* CoPd2Se4 (C2/m): r²SCAN density of states within about 0.4 eV of the Fermi level 0.553 states/eV per atom, shear modulus (Hill average) 31.46 GPa, Young's modulus (Hill average) 85.34 GPa, energy of mixing from Pd3Se4 and Co3Se4 in the C2/m structure 43.03 meV/atom, Poisson's ratio (Hill average) 0.356, longitudinal speed of sound in a polycrystal 4.274 km/s
* tetragonal AuBa2Ge3In4 (#115), neutral Ba vacancy, supercell of 30 atoms: GGA-PBEsol (remark: doubtful: it relaxed to a cell whose proportions differ from the given one's by over 8%) density of states within about 0.4 eV of the Fermi level 0.402 states/eV per atom
* tetragonal Co3Ga4Mn (#123), Fe-on-Co substitution (8-fold site), 1 in every 12 substituted: GGA-PBEsol density of states within about 0.4 eV of the Fermi level 0.552 states/eV per atom, spin polarisation near the Fermi level -3.67 %, net spin moment of the cell 8.89 μB, largest spin moment on one atom 2.334 μB
* trigonal AuIn2La3Mg3 (#157): r²SCAN density of states within about 0.4 eV of the Fermi level 0.801 states/eV per atom
* orthorhombic B2MoNb (#38): r²SCAN density of states within about 0.4 eV of the Fermi level 0.362 states/eV per atom
* MgV2O4 (I41/amd): r2SCAN-L (remark: doubtful: the cells may differ in a second way, such as a distortion that only some of them made, so their differences needn't come from the stated change) density of states within about 0.4 eV of the Fermi level 0.523 states/eV per atom
* trigonal Hf3SSe3Te2 (#156), Sb-on-S substitution, 1 in every 4 substituted: optB88-vdW density of states within about 0.4 eV of the Fermi level 0.225 states/eV per atom
* 6H-barium ruthenate: r2SCAN+D3(BJ)-ATM density of states within about 0.4 eV of the Fermi level 0.637 states/eV per atom